Relaxed structures from a DFT study of these cases:
- P on Si's site with added H near the interface of Si3N4 on Si(001)
- P on Si's site near the interface of Si3N4 on Si(001)

They can include metastable forms and reference structures, such as a clean host or a free molecule. Learned potentials proposed many of the starting structures, and made any amorphous part.

A periodic cell (H18N72PSi162, charge -1), relaxed in r2SCAN:
253
Lattice="11.5491 0 0 0 11.5491 0 0.5542 0.4135 28.1478" pbc="T T T"
N 6.856 3.527 0.027
Si 6.574 8.945 0.04
N 11.399 5.026 0.081
N 6.578 10.634 0.136
H 0.083 6 0.237
N 4.033 3.938 0.458
N 4.167 0.232 0.578
Si 9.718 0.449 0.812
Si 9.924 4.55 0.971
Si 9.719 8.454 0.983
Si 2.473 3.471 1.137
Si 5.634 3.8 1.209
Si 2.559 11.528 1.242
Si 2.816 7.733 1.32
Si 5.655 11.414 1.413
Si 5.212 7.838 1.541
Si 9.967 2.37 2.217
Si 2.119 5.674 2.336
Si 9.763 6.38 2.376
Si 5.878 5.811 2.504
Si 9.622 10.199 2.488
Si 5.991 1.923 2.574
Si 2.163 9.643 2.573
Si 2.265 1.82 2.7
Si 5.711 9.679 2.93
Si 8.033 2.172 3.721
Si 0.18 6.063 3.698
Si 0.2 2.16 3.785
Si 7.865 6.053 3.77
Si 0.096 9.889 3.763
Si 3.958 5.782 3.883
Si 4.141 1.945 4.049
Si 7.817 9.851 3.956
Si 3.834 9.741 4.218
Si 0.177 4.121 5.11
Si 7.92 4.087 5.117
Si 0.159 7.934 5.141
Si 0.161 0.234 5.182
Si 7.886 0.28 5.217
Si 7.844 7.89 5.242
Si 4.038 3.94 5.298
Si 3.941 7.709 5.318
Si 3.993 0.135 5.481
Si 9.819 4.075 6.516
Si 9.806 0.195 6.583
Si 2.055 4.046 6.563
Si 6.01 4.045 6.557
Si 2.013 7.859 6.614
Si 5.921 7.851 6.599
Si 9.8 7.871 6.554
Si 2.004 0.216 6.679
Si 5.999 0.202 6.667
Si 9.805 2.16 7.904
Si 9.797 5.963 7.941
Si 9.8 9.794 7.937
Si 2.028 2.164 7.98
Si 5.963 2.155 7.968
Si 2.043 5.946 7.963
Si 5.955 5.944 7.957
Si 2.057 9.787 7.968
Si 5.959 9.78 7.96
Si 3.998 2.165 9.286
Si 7.898 2.158 9.296
Si 11.675 2.164 9.341
Si 11.697 5.949 9.339
Si 4 5.973 9.289
Si 7.867 5.966 9.318
Si 4.009 9.799 9.296
Si 7.875 9.783 9.314
Si 11.705 9.769 9.344
Si 4.003 0.204 10.597
Si 7.874 0.211 10.608
Si 11.701 0.196 10.626
Si 3.991 4.076 10.672
Si 7.863 4.059 10.697
Si 11.702 4.07 10.736
Si 11.713 7.845 10.736
Si 4.007 7.876 10.688
Si 7.855 7.876 10.701
Si 5.93 0.256 11.935
Si 2.089 0.226 11.96
Si 5.908 4.075 12.034
Si 9.785 11.702 11.972
Si 2.103 4.092 12.083
Si 9.772 4.073 12.071
Si 9.763 7.825 12.071
Si 2.109 7.854 12.106
Si 5.921 7.891 12.074
Si 9.796 2.08 13.29
Si 9.767 9.785 13.348
Si 2.057 9.875 13.328
Si 5.944 9.92 13.306
Si 2.131 2.124 13.358
Si 5.838 2.134 13.361
Si 9.76 5.948 13.516
Si 5.922 5.951 13.465
Si 2.143 5.95 13.566
Si 7.834 2.032 14.547
Si 11.73 2.077 14.622
Si 3.999 10.074 14.617
Si 7.845 9.775 14.694
Si 11.686 9.777 14.704
Si 3.96 2.235 14.859
Si 7.804 5.865 14.889
Si 11.7 5.925 14.866
Si 4.11 5.953 14.986
Si 4.178 8.18 15.882
Si 7.826 11.748 15.968
Si 11.575 11.741 15.999
Si 7.872 3.766 16.076
Si 11.761 3.89 16.078
Si 7.778 7.88 16.134
Si 3.884 0.323 16.233
Si 11.81 7.902 16.153
Si 3.991 3.997 16.505
H 9.647 9.758 17.128
Si 2.362 8.455 17.231
Si 9.827 3.189 17.259
Si 9.759 8.266 17.295
Si 9.684 0.703 17.358
Si 5.902 8.528 17.443
Si 5.964 11.718 17.417
P 1.794 11.549 17.451
Si 6.149 3.269 17.634
Si 1.924 3.493 17.602
N 2.041 9.985 18.017
N 6.036 10.132 18.175
N 6.247 1.575 18.461
N 2.78 7.348 18.493
N 5.659 7.365 18.708
H 6.388 6.66 18.774
N 1.183 0.452 18.902
N 9.791 4.009 18.854
H 11.623 7.301 18.901
H 6.774 10.085 18.892
N 6.643 4.343 18.966
N 1.317 4.596 18.971
Si 4.187 6.828 19.389
N 4.014 5.106 19.468
Si 1.4 7.422 19.536
N 11.096 9.856 19.501
Si 9.863 11.095 19.5
Si 9.83 8.655 19.61
Si 8.229 4.061 19.673
Si 11.341 4.19 19.719
Si 1.235 10.296 19.716
N 8.663 9.959 20.066
Si 6.405 1.69 20.222
Si 5.358 4.3 20.21
Si 2.435 4.975 20.274
Si 0.534 1.112 20.357
N 1.785 8.856 20.446
N 10.415 0.684 20.599
N 7.819 2.615 20.623
N 0.41 2.79 20.584
N 5.103 2.704 20.73
H 9.801 1.461 20.82
N 1.75 6.442 20.846
N 9.308 7.71 20.994
H 3.94 10.243 20.97
N 8.407 5.034 21.096
H 6.08 8.619 21.108
N 10.987 5.018 21.246
N 4.181 7.205 21.175
N 1.398 11.413 21.227
N 5.996 0.545 21.506
Si 2.62 7.843 21.514
H 6.51 5.797 21.615
Si 8.331 9.156 21.589
N 5.775 5.104 21.687
Si 9.634 6.111 21.679
N 3.054 4.405 21.812
N 6.606 9.183 21.776
Si 11.25 3.445 22.002
Si 8.29 3.584 22.003
N 3.988 10.399 21.978
Si 4.89 1.775 22.171
Si 4.272 5.731 22.201
Si 5.707 10.56 22.314
N 3.19 1.566 22.405
N 9.776 2.789 22.401
Si 2.638 11.454 22.391
H 11.594 8.808 22.496
Si 2.515 3.106 22.82
H 11.099 11.449 22.836
N 11.326 7.996 23.043
N 2.429 8.142 23.12
N 0.826 3.013 23.184
N 8.97 9.517 23.221
N 9.331 6.39 23.424
N 7.98 3.798 23.722
N 5.458 2.02 23.828
Si 9.836 8.072 23.823
N 10.924 11.473 23.843
N 8.238 0.931 23.866
Si 9.104 2.41 23.913
N 4.221 5.956 23.914
Si 1.128 7.449 23.911
N 6.072 10.813 24.025
N 2.184 10.85 23.997
N 1.374 5.803 24.061
Si 9.248 11.06 24.172
H 4.465 7.909 24.269
N 3.081 3.53 24.369
Si 2.699 9.237 24.393
Si 6.604 0.872 24.455
H 0.594 5.289 24.456
Si 8.404 5.316 24.477
Si 2.827 5.207 24.731
Si 11.992 2.741 24.817
N 4.328 8.791 24.754
Si 0.809 11.523 24.838
N 7.056 6.296 24.883
Si 5.503 5.636 25.007
N 10.286 2.504 25.071
Si 4.466 2.79 25.06
Si 5.58 9.762 25.307
N 1.414 8.404 25.353
N 1.275 1.492 25.562
N 10.109 8.383 25.559
N 5.24 4.135 25.782
N 11.957 4.094 25.872
N 8.816 10.826 25.856
N 9.12 4.873 26.016
N 6.592 1.01 26.202
Si 10.324 3.72 26.242
N 11.877 10.696 26.2
N 3.926 1.731 26.317
N 6.998 8.83 26.295
Si 11.674 9.013 26.285
Si 6.779 7.065 26.443
Si 8.835 9.215 26.355
N 2.816 5.34 26.477
N 4.779 10.576 26.547
N 5.205 6.51 26.569
Si 2.305 1.719 26.945
Si 5.045 0.64 27.001
H 4.058 10.042 27.011
Si 8.018 11.93 27.033
Si 1.417 4.579 27.139
Si 4.443 5.059 27.059
H 10.304 3.26 27.63
Si 8.586 5.073 27.678
N 7.797 6.574 27.694
N 9.056 1.322 27.898
N 2.052 3.189 27.934
Si 12.01 11.055 27.865
H 2.994 8.33 28.036
N 2.045 11.886 28.007
H 7.743 2.971 28.117
H 8.397 7.304 28.069
N 8.855 8.991 28.068
N 11.623 9.213 28.063
